First-principles data

Calculations on Ge₂PtS₂Te (space group P3m1) with r2SCAN yield a heat of formation of -0.04 eV atom⁻¹.

With LDA, we obtain for Ge3S2Se4 (space group P-3m1) (remark: doubtful: it includes the strain energy of another functional's geometry) a heat of formation of -0.19 eV atom⁻¹.

With r2SCAN+SOC, we obtain for ordered PbS₀.₅Se₀.₂₅Te₀.₂₅ (space group C2/m) (remark: doubtful: it includes the strain energy of another functional's geometry) a heat of formation of -0.51 eV atom⁻¹.

Calculations on ordered Al₀.₅Ga₀.₅As₀.₅Sb₀.₅ (space group Cc) with PET-OMAD-S (machine-learned potential) yield a heat of formation of -0.23 eV atom⁻¹.

With PBEsol, we obtain for MoWO₅ (space group I4mm) a heat of formation of -1.90 eV atom⁻¹.

With MACE-MPA-0 (machine-learned potential), we obtain for Mn3Si (space group Pm-3n) a heat of formation of -0.31 eV atom⁻¹. When Mn3Si (Fm-3m) is measured, the formation enthalpy is -103 kJ/mol, or -0.268 eV/atom (298 K).

With r2SCAN+D3(BJ)-ATM, we obtain for CaAl₂Ge₂O₈ (space group P3̄) a heat of formation of -2.68 eV atom⁻¹.

Calculations on In₂Ga₃BP₆ (space group Pmm2) with rev-vdW-DF2 (remark: doubtful: it includes the strain energy of another functional's geometry) yield a heat of formation of -0.18 eV atom⁻¹.

Calculations on sodium yttrium sulfide (NaYS₂) (space group R3m) with PET-OMat-S (machine-learned potential) yield a heat of formation of -1.83 eV atom⁻¹.

Calculations on SrMg₅ (space group F4̄3m) with rMS-RPBEl (remark: doubtful: it includes the strain energy of another functional's geometry) yield a heat of formation of 0.01 eV atom⁻¹.

Calculations on Al₃AsSb₂ (space group P3m1) with r2SCAN yield a heat of formation of -0.34 eV atom⁻¹.

Calculations on SrPbCl₄ (space group R3̄m) (superlattice period 1 + 1) with LDA (remark: doubtful: it includes the strain energy of another functional's geometry) yield a heat of formation of -2.03 eV atom⁻¹.